According to DFT-PBEsol, MoZrTi$_2$O$_8$ (space group P422, No. 89) (at 1.5 GPa) has a magnetization M of 0.17 μ_B/atom. According to DFT-r2SCAN, Nb$_5$Ru (space group Cmmm, No. 65) has a unit-cell parameter a of 4.612 Å, a b-axis length of 13.78 Å, a c-axis length of 3.230 Å, a mass per unit volume of 9.150 g/cm3, a mean nearest-neighbour distance of 2.775 Å and a d$_{min}$(Nb–first shell) of 2.758 Å. According to r2SCAN+SOC, La3YAu4Si4 (space group C2/m) has a density of states within about 0.4 eV of the Fermi energy of 0.447 states/eV per atom. According to CHGNet 0.3.0 (machine-learned potential), NbWFe2Co8 (space group P-4m2) (+2.25% biaxial strain in the (100) plane) has an atomic volume of 12.2 A^3/atom. According to PBEsol+D3, Rb$_2$MgCdF$_6$ (space group Fm$\bar{3}$m, No. 225) (+2% biaxial strain in the (001) plane, other dimensions held) has a calculated E$_g$^dir of 4.726 eV. At the DFT (LDA) level, Nb$_6$MoPd (space group Cmmm, No. 65) (at 6 GPa) shows a density of states within about 0.2 eV of the Fermi energy of 0.796 states/eV per atom. At the SevenNet-l3i5 (machine-learned potential) level, LaNiSnGe$_2$ (space group I4mm, No. 107) shows a modulus of rigidity (Hill average) of 20.35 GPa, a Hill-averaged Young's modulus of 56.52 GPa, an elastic stiffness constant C$_{11}$ of 120.7 GPa, an elastic stiffness constant C$_{12}$ of 75.11 GPa, an elastic stiffness constant C$_{13}$ of 64.46 GPa and an elastic stiffness constant C$_{33}$ of 112.5 GPa. According to DFT-HSE06, In$_2$B$_3$N$_5$ (space group I$\bar{4}$m2, No. 119) (at 8 GPa) has a calculated E$_g$^dir of 1.782 eV.